{"formula": "C8H8O5", "sg": "P-1", "xc": "r²SCAN+rVV10", "number of electrons in occupied 2p states per C atom": 2.6, "centre of gravity of the occupied C 2p states with respect to the top of the valence band [eV]": -4.88, "number of electrons in occupied 1s states per H atom": 0.7, "centre of gravity of the occupied H 1s states with respect to the top of the valence band [eV]": -5.32, "number of electrons in occupied 2p states per O atom": 4.5, "centre of gravity of the occupied O 2p states with respect to the top of the valence band [eV]": -3.90}
{"formula": "Cu2 Pd3 Zn4", "sg": "C2/m", "xc": "r²SCAN", "number of electrons in occupied 4d states per Pd atom": 9.6, "band center ε_4d − EF of occupied Pd states [eV]": -3.20, "number of electrons in occupied 3d states per Cu atom": 9.8, "band center ε_3d − EF of occupied Cu states [eV]": -2.97, "number of electrons in occupied 3d states per Zn atom": 10, "band center ε_3d − EF of occupied Zn states [eV]": -7.53}
{"formula": "C14H14Cl2N2OZn", "sg": "P-1", "xc": "r²SCAN+rVV10", "number of electrons in occupied 2p states per C atom": 2.8, "centre of gravity of the occupied C 2p states with respect to the top of the valence band [eV]": -5.09, "number of electrons in occupied 2p states per O atom": 4.1, "centre of gravity of the occupied O 2p states with respect to the top of the valence band [eV]": -4.93, "number of electrons in occupied 3p states per Cl atom": 5.7, "centre of gravity of the occupied Cl 3p states with respect to the top of the valence band [eV]": -1.71}
{"formula": "Cr1 F6 In3", "sg": "Fm-3m", "xc": "r²SCAN+U", "number of electrons in occupied 5s states per In atom": 1.8, "centre of gravity of the occupied In 5s states with respect to the top of the valence band [eV]": -2.58, "number of electrons in occupied 5p states per In atom": 0.5, "centre of gravity of the occupied In 5p states with respect to the top of the valence band [eV]": -4.67, "number of electrons in occupied 3d states per Cr atom": 3.9, "centre of gravity of the occupied Cr 3d states with respect to the top of the valence band [eV]": -3.05}
{"formula": "Ca2AlOsO6", "sg": "P21/c", "xc": "r²SCAN", "number of electrons in occupied 3p states per Al atom": 0.6, "centre of gravity of the occupied Al 3p states with respect to the top of the valence band [eV]": -5.85, "number of electrons in occupied 5d states per Os atom": 5.3, "centre of gravity of the occupied Os 5d states with respect to the top of the valence band [eV]": -4.77, "number of electrons in occupied 2p states per O atom": 5.1, "centre of gravity of the occupied O 2p states with respect to the top of the valence band [eV]": -3.99}
{"formula": "Cd11 Np1", "sg": "Pm-3m", "xc": "r²SCAN", "number of electrons in occupied 6d states per Np atom": 3.2, "band center ε_6d − EF of occupied Np states [eV]": -1.99, "number of electrons in occupied 5f states per Np atom": 4.2, "band center ε_5f − EF of occupied Np states [eV]": -1.34, "number of electrons in occupied 4d states per Cd atom": 10, "band center ε_4d − EF of occupied Cd states [eV]": -9.31}
{"formula": "Cl6 Na1 Pb2 Tl1", "sg": "R3", "xc": "r²SCAN+rVV10", "number of electrons in occupied 6s states per Tl atom": 2.0, "centre of gravity of the occupied Tl 6s states with respect to the top of the valence band [eV]": -3.14, "number of electrons in occupied 6p states per Tl atom": 0.7, "number of electrons in occupied 6s states per Pb atom": 2.0, "centre of gravity of the occupied Pb 6s states with respect to the top of the valence band [eV]": -6.16, "number of electrons in occupied 6p states per Pb atom": 1.2}
{"formula": "AcSbS", "sg": "P4/nmm", "xc": "r²SCAN+rVV10", "number of electrons in occupied 3p states per S atom": 4.6, "band center ε_3p − EF of occupied S states [eV]": -3.12}
{"formula": "Ce2 K1 Li1 Se4", "sg": "Cmcm", "xc": "r²SCAN+rVV10", "number of electrons in occupied 3p states per K atom": 6.0, "centre of gravity of the occupied K 3p states with respect to the top of the valence band [eV]": -14.22, "number of electrons in occupied 5d states per Ce atom": 1.8, "number of electrons in occupied 4f states per Ce atom": 1.2, "centre of gravity of the occupied Ce 4f states with respect to the top of the valence band [eV]": -0.25, "number of electrons in occupied 4p states per Se atom": 4.8}
{"formula": "Ho1 Ir1 Si3", "sg": "I4mm", "xc": "r²SCAN", "number of electrons in occupied 5d states per Ho atom": 2.2, "band center ε_5d − EF of occupied Ho states [eV]": -3.61, "number of electrons in occupied 5d states per Ir atom": 8.1, "band center ε_5d − EF of occupied Ir states [eV]": -4.20, "number of electrons in occupied 3p states per Si atom": 2.7, "band center ε_3p − EF of occupied Si states [eV]": -4.62}
{"formula": "Sr3Ga3Si", "sg": "C2/m", "xc": "r²SCAN", "number of electrons in occupied 4s states per Ga atom": 1.4, "band center ε_4s − EF of occupied Ga states [eV]": -5.87, "number of electrons in occupied 4p states per Ga atom": 2.6, "band center ε_4p − EF of occupied Ga states [eV]": -1.94, "number of electrons in occupied 3p states per Si atom": 3.2, "band center ε_3p − EF of occupied Si states [eV]": -3.12}
{"formula": "Bi1 In1 O8 V2", "sg": "P-3m1", "xc": "r²SCAN", "number of electrons in occupied 5p states per In atom": 0.6, "centre of gravity of the occupied In 5p states with respect to the top of the valence band [eV]": -3.70, "number of electrons in occupied 3d states per V atom": 2.9, "centre of gravity of the occupied V 3d states with respect to the top of the valence band [eV]": -3.12, "number of electrons in occupied 2p states per O atom": 4.8, "centre of gravity of the occupied O 2p states with respect to the top of the valence band [eV]": -2.25}
{"formula": "Al1 Cu2 La2", "sg": "Immm", "xc": "r²SCAN", "number of electrons in occupied 5d states per La atom": 2.3, "band center ε_5d − EF of occupied La states [eV]": -1.87, "number of electrons in occupied 4f states per La atom": 0.2, "band center ε_4f − EF of occupied La states [eV]": -1.44, "number of electrons in occupied 3d states per Cu atom": 9.7, "band center ε_3d − EF of occupied Cu states [eV]": -3.29}
{"formula": "Cs1 F6 Ga1 Pd1", "sg": "P312", "xc": "r²SCAN", "number of electrons in occupied 5p states per Cs atom": 6.0, "centre of gravity of the occupied Cs 5p states with respect to the top of the valence band [eV]": -5.73, "number of electrons in occupied 4d states per Pd atom": 8.3, "centre of gravity of the occupied Pd 4d states with respect to the top of the valence band [eV]": -1.37, "number of electrons in occupied 4s states per Ga atom": 0.4, "centre of gravity of the occupied Ga 4s states with respect to the top of the valence band [eV]": -6.50}
{"formula": "C15H18O3S", "sg": "P21", "xc": "r²SCAN+rVV10", "number of electrons in occupied 2p states per C atom": 2.9, "centre of gravity of the occupied C 2p states with respect to the top of the valence band [eV]": -4.33, "number of electrons in occupied 1s states per H atom": 0.7, "centre of gravity of the occupied H 1s states with respect to the top of the valence band [eV]": -4.91, "number of electrons in occupied 2p states per O atom": 4.7, "centre of gravity of the occupied O 2p states with respect to the top of the valence band [eV]": -3.29}
{"formula": "Ba1 Ge2 Ni2", "sg": "I4/mmm", "xc": "r²SCAN", "number of electrons in occupied 5p states per Ba atom": 6.0, "band center ε_5p − EF of occupied Ba states [eV]": -13.71, "number of electrons in occupied 3d states per Ni atom": 8.9, "band center ε_3d − EF of occupied Ni states [eV]": -2.12, "number of electrons in occupied 4s states per Ge atom": 1.6, "band center ε_4s − EF of occupied Ge states [eV]": -8.84}